DFT results

A Ge_{Si}-H_{i} pair in α-quartz SiO2 (total magnetic moment 0 μB for q = +1 and 1 μB for q = 0) was studied in HISS + one-dimensional multiphonon theory with HSE06 coupling (remark: it has rearranged away from the named sites; one charge is never the lowest (negative U); one vibration describes it poorly; depends on where the coupling is taken; such values missed their lab check badly, and real capture can be far faster), where its direct multiphonon capture cross-section at 300 K (hole capture at charge 0) equals 3e-24 cm². Within HSE06 ΔSCF on r2SCAN geometries, a Ca_{Hf}-Cu_{i} pair in monoclinic HfO2 in P2_1/c, #14 (charge +1, atom: O with 1 Cu at 1.82 Å, 2 Hf at 2.11 to 2.19 Å and 1 Ca at 2.32 Å, 1.8 Å from the defect) (remark: such values missed their lab check) is found to have a core-level O 1s binding-energy shift (relative to the same site in the perfect crystal) of 0.84 eV and a core-level O 1s binding-energy shift (relative to the mean over O's sites in the perfect crystal) of 0.58 eV.